Simulation summary

Co3Ca2SrN3 (space group No. 65) / DFT-HSE06 / calculated bandgap energy 0.76 eV
MnInAsO6 (space group P312) / r2SCAN+U / V/N 10.5 Å³ per atom
KBa2CrNbReO9 (space group P63mc) / DFT-r2SCAN / modulus of rigidity 74 GPa / Young's modulus E 188 GPa
CuNdCsTe3(010) surface (space group No. 11) / r2SCAN+rVV10 (remark: perhaps lowered by a distortion) / E_surf 0.40 J m-2
ordered MnGe0.5Si0.5(101) surface (space group No. 4) / DFT-r2SCAN / work function 4.79 eV
CuZnS2 (space group R3m), (0001) surface / DFT-r2SCAN / E_surf 0.53 J m-2
Au2Na2K (space group No. 136) / DFT-r2SCAN / total magnetic moment per atom 0.00 μB per atom
In3CdAsSe4 (space group No. 1) / r2SCAN+rVV10 / V/N 28.6 Å³ per atom
PtCo6TiHf6CaSb7As (space group No. 160), temperature: 300 / Boltzmann equation in PET-MAD, on a structure that the potential relaxed and DFT didn't / ratio of coherences' conductivity κC to total lattice thermal conductivity at room temperature (Boltzmann equation, machine-learned force field) 3.68 % / proportion of heat-carrying phonon scattering due to 4-phonon interactions at room temperature (Peierls-Boltzmann equation, machine-learning force field) 2.9 % / cutoff MFP giving half of the total lattice thermal conductivity at room temperature by the BTE with a machine-learned force field 39.6 nm / MLIP lattice thermal conductivity in the a direction at room temperature from the phonon BTE 6.42 W/(m·K) / MLIP-based phonon thermal conductivity in the b direction at room temperature from Boltzmann transport theory 6.42 W/(m·K) / lattice thermal conductivity κL in the c direction at room temperature from the phonon BTE with a machine learning interatomic potential 2.06 W/(m·K)
CoTa4Si (space group No. 65) / DFT-r2SCAN / modulus of rigidity 109 GPa / Young's modulus E 283 GPa
NiNdSb2 (space group No. 129) / DFT-r2SCAN / density ρ 7.85 g/cm3 / formation energy ΔEcp relative to the most competing phases 45 meV/atom / electronic density of states at the Fermi level N(EF) 0.59 per eV per atom
Pd4Zn2As (space group P4/mmm), (112) surface / DFT-r2SCAN / E_surf 1.02 J m-2